Simulation summary

Compound  Space group  Method  Calculated direct band gap [eV]
Cs1 S2 Y1  R3̄m, rhombohedral  HSE06  3.678